Pd5SnP (P4/mmm, no. 123); r2SCAN (remark: metallic, and in good metals electrons carry most of the heat); electronic thermal conductivity LσT at 300 K (Wiedemann–Franz): 36 W/m·K; Pugh ratio (K/G): 3.89; longitudinal acoustic velocity: 4.71 km/s; shear sound velocity: 2.06 km/s; mean sound speed: 2.33 km/s; T_D: 277 K; minimum lattice contribution to the thermal conductivity: 0.79 W/m·K
NbV2Pt9 (P4/mmm, no. 123); r2SCAN; ρλ product along the least favorable axis: 27.9 ×10⁻¹⁶ Ω m²; charge-current spin polarization P_j: 25 %
Ca2YVO6 (P21/c); r2SCAN; E_above_hull: 111 meV/atom; E_coh: 6.19 eV per atom; ρ: 4.28 g/cm3
K2NpF6 (Immm, no. 71); r2SCAN; a-axis hole effective mass: 12 m0
PbBi6O4(PO4)4 (P-1, no. 2); r2SCAN; average Bader volume of Pb: 19.8 Å3; average Bader volume of Bi: 18.2 Å3; average Bader volume of P: 2.8 Å3; average Bader volume of O: 14.4 Å3
Mg2Zn3Ga4 (Fmmm, no. 69); r2SCAN; reflectivity at 450 nm: 86 %; reflectivity at 550 nm: 84 %; reflectivity at 633 nm: 86 %; reflectivity at 650 nm: 86 %
EuYF5 (C2/c, no. 15); r²SCAN shifted to the HSE06 gap; photon energy hν at the 1 per micron onset of direct absorption: 3.87 eV; calculated absorption onset relative to the band gap: 0.22 eV; photon energy hν at the 10 per micron onset of direct absorption: 4.27 eV; coefficient of direct absorption for 589 nm light: 0.00 per μm; η_max of an ideal 0.5 μm thick solar cell (direct transitions only): 0.2 %
Sc3PtGaAl2Ge2 (Amm2, no. 38); r2SCAN; shear modulus G: 66.0 GPa; Young modulus: 165 GPa; Poisson's ratio ν: 0.25; ρ: 6.33 g/cm3; bulk modulus B: 111 GPa; Ranganathan–Ostoja-Starzewski anisotropy index: 0.42